| compound | case | functional | remark | energy of the heaped or upright form less the flat-lying form [eV] |
|---|---|---|---|---|
| a 2-atom W cluster on bare α-MoO3(010) | unreacted with the surface | rev-vdW-DF2 | the same calculation in r2SCAN+rVV10 missed its lab check; a much lower form may have been missed | 3.95 |
| adsorbed Mo2 cluster on the basal plane of monolayer 1T-PtSe$_{2}$ | unreacted adsorbed state | HSE06+D3(BJ)//r²SCAN+rVV10 | the same calculation in r2SCAN+rVV10 missed its lab check; rests on an intact structure that is metastable against reacting with the surface | 0.48 |